First-principles data

tetragonal ordered HgSe0.5Te0.5 [P-4m2], (100) facet, film thickness 6.7 Å by HSE06 → CBM depth below vacuum 4.19 eV
tetragonal CaMnAsH [P4/nmm], (100) facet, film thickness 5.7 Å by r2SCAN → magnetization M 0.96 μB/atom
tetragonal USbAs [P4/nmm] by mBEEF (remark: doubtful: the cells may be in different spin or electronic states, so their differences needn't come from the stated change) → magnetization M 0.57 μB/atom
V3C2 [Cmcm], Ti substituting for V (4-fold site), 1 in 18 by PET-OMat-S (machine-learned potential) → substitution energy -0.10 eV
rhombohedral Mg2Fe3P [R-3m] by HSE06 (remark: not the ground state) → average DOS within approximately ±0.4 eV of the Fermi level 0.435 states/eV per atom, spin polarisation of the electronic states near the Fermi level -36.22 %, max. atomic spin moment ms 2.639 μB
monoclinic SrPt2InSb [P21/m], (100) facet, film thickness 9.4 Å by HSE06 → vacuum work function 3.87 eV
orthorhombic strontium metasilicate (SrSiO3) [Pna21] by r2SCAN+D3(BJ)-ATM → electron band mass 0.51 m₀
rhombohedral ordered Hf0.25Zr0.25Ti0.5N [R-3m], neutral missing N atom (v_N) (next to 3 Ti and 3 Zr), 32-atom supercell, referenced to the pure elements by HSE06 (remark: doubtful: it includes the strain energy of another functional's geometry) → defect formation enthalpy ΔHf 2.91 eV